Calculated properties

r²SCAN run on monoclinic YScO2(O2) (space group No. 8) finished: κ_lat along the a axis at 300 K from the phonon Boltzmann equation in r2SCAN = 13.71 W/(m·K), phonon thermal conductivity along b at 300 K from r²SCAN Boltzmann transport calculations = 12.18 W/(m·K), lattice contribution to the c-axis thermal conductivity at 300 K from Boltzmann transport theory at the r2SCAN level = 11.19 W/(m·K), Λ50 at 300 K (phonon BTE, r2SCAN) = 35.4 nm, direction-averaged phonon thermal conductivity of the isotopically pure crystal at 300 K from the Boltzmann transport equation with r2SCAN = 12.34 W/(m·K), four-phonon scattering rate of heat-carrying phonons normalized to their total rate at 300 K (Boltzmann equation, r2SCAN functional) = 3.6 %
r2SCAN+rVV10 run on half-Heusler NdPdBi finished: bulk modulus K = 85 GPa
r2SCAN+U run on cubic Mn3Cr2Ge3O12 (space group No. 230) finished: magnetic moment per atom = 1.05 μB per atom [measured: saturation moment per atom = 0.51 μB (garnet, extrapolated to 0 K; not saturated at 60 kOe)]
r2SCAN+rVV10 run on monoclinic Rb2InGe4As7 (space group No. 8), treated as non-magnetic finished: heat of formation = -0.29 eV/atom
Boltzmann equation in the hybrid HSE06 run on rhombohedral Ca4CdS5 (space group No. 160) finished: HSE06 BTE fraction of phonon thermal conductivity arising from intermode tunneling at 300 K = 2.96 %, κph anisotropy ratio (max/min, 300 K, HSE06-BTE) = 2.83, κL along the lowest-κ direction at 300 K (HSE06, BTE) = 2.78 W/(m·K), average phonon linewidth as a percentage of frequency at 300 K from a BTE calculation at the HSE06 level = 1.63 %, average lattice thermal conductivity at 300 K (HSE06) = 6.2 W/(m·K)
an independent-particle absorption spectrum (r2SCAN, shifted to HSE06's gap) run on KAlTe2 (space group I4/mcm), gap: HSE06, wavelength: 589, thickness: 500 finished: theoretical absorption onset relative to the band gap = 0.67 eV, index of refraction n for 589 nm light = 2.50, optical birefringence at 589 nm = 0.236
revTPSS run on monoclinic Ta5W (space group No. 12) finished: volumetric mass density = 17.46 g cm⁻³, N(EF) = 1.07 per eV per atom
r²SCAN run on rhombohedral Ag2AuF (space group No. 160) finished: volume per atom = 15.4 Å³ per atom
r²SCAN run on Zr8O3N2 (space group R-3m) finished: G-modulus = 56 GPa, Young's modulus = 154 GPa
Boltzmann equation in r2SCAN, with Mg's mass set to 112.4 run on orthorhombic MgSiAsP (space group No. 24), temperature: 300, mass of: Mg, mass: 112.4 finished: wave-like tunneling fraction of the lattice thermal conductivity at 300 K from the Boltzmann transport equation in r2SCAN with the mass of one element altered = 0.66 %, 4-phonon to total scattering rate ratio τ_4ph⁻¹/τ_tot⁻¹ for heat-carrying modes with one element's mass rescaled (phonon BTE, r2SCAN, 300 K) = 7.7 %, mean free path Λ50 at which the normalized cumulative κ_lat reaches 0.5 (r²SCAN BTE, one element's mass modified, T = 300 K) = 280.2 nm, lattice thermal conductivity along the a axis at 300 K from the Boltzmann transport equation in r2SCAN with the atomic mass of one element changed = 11.02 W/(m·K), phonon thermal conductivity along the b axis at T = 300 K from r²SCAN Boltzmann transport calculations with the mass of one atomic species modified = 11.13 W/(m·K), κL along c at 300 K (r2SCAN BTE, mass of one atomic species changed) = 10.10 W/(m·K)
phonons alone in r2SCAN, at 300 K run on Hf5ZrC4 (space group C2/m) finished: electronic mean free path ℓ at T = 300 K calculated with r²SCAN = 3.6 nm
r²SCAN run on orthorhombic ZnIn2SnO6 (space group No. 73), temperature: 300 finished: lattice contribution to the c-axis thermal conductivity at 300 K from Boltzmann transport theory at the r2SCAN level = 5.55 W/(m·K)